First-principles data

formula & space group & case & method & result & measured \\
\hline
Cs$_3$SeS$_4$ & C2 & - & r2SCAN+rVV10 & calculated density 3.80 g cm⁻³; energy above the convex hull of competing phases 48 meV atom⁻¹; cohesive energy (E$_{coh}$) 3.09 eV/atom & - \\
SrNd2Os3Si9 & Cm & (62-1) surface & r2SCAN meta-GGA & surface energy 1.38 J/m^2 & - \\
TcBe3 & P63/mmc & (21-30) surface & r2SCAN meta-GGA & work function 5.06 eV & - \\
(0001)-oriented Mn$_2$Co$_{12}$Ir$_{12}$B surface & P3 & slab: large & r2SCAN meta-GGA & energy of adsorption of H$_2$O (r²SCAN meta-GGA) -0.62 eV; energy of adsorption of NH$_3$ (r²SCAN meta-GGA) -1.02 eV; E$_{ads}$(H$_2$O) − E$_{ads}$(NH$_3$) (r2SCAN) 0.40 eV & - \\
Hf$_3$(BO$_3$)$_4$ & I$\bar{4}$3d & - & HSE06 hybrid DFT & theoretical band gap 6.65 eV & - \\
SrY4O6 & Cmcm & (013) surface & r2SCAN meta-GGA & surface energy 0.90 J/m^2 & - \\
CsPd$_2$As$_2$ & I4/mmm & - & r2SCAN meta-GGA & total magnetic moment per atom 0.00 μ_B/atom & - \\
Ca2Au14In5 & R3 & - & r2SCAN meta-GGA & formation energy from the elements -0.32 eV/atom & - \\
(10$\bar{1}$1)-oriented ZrZnPb surface & P6$_3$/mmc & - & r2SCAN meta-GGA & surface energy 0.45 J/m^2 & - \\
zinc-blende calcium monotelluride & - & - & r2SCAN+rVV10 & formation energy from the elements -1.60 eV/atom & CaTe (Fm-3m): formation enthalpy -272.1 kJ/mol \\
AgNiVO$_4$ & R$\bar{3}$ & - & r2SCAN+rVV10 & maximum atomic magnetic moment μ$_{max}$ 1.58 μ_B; magnetization 0.00 T; E(lowest non-FM order) − E(FM) -50 meV per magnetic atom & - \\
La$_4$Pd$_2$ThTe$_8$ & P2$_1$ & - & r2SCAN+rVV10 & total magnetic moment per atom 0.00 μ_B/atom & - \\
ScMnP & Cmcm & - & r2SCAN meta-GGA & total magnetic moment per atom 0.00 μ_B/atom & - \\
Bi$_4$GeSe$_7$ & P$\bar{3}$m1 & - & HSE06 hybrid DFT & theoretical smallest valence-to-conduction band separation at the same k-point 0.90 eV & - \\
Pd$_3$AuNb$_2$Te$_{12}$ & C2/m & - & r2SCAN+rVV10 & formation energy from the elements -0.34 eV/atom & - \\
CsNbB$_2$O$_6$ & Pmn2$_1$ & - & r2SCAN meta-GGA & total magnetic moment per atom 0.00 μ_B/atom & - \\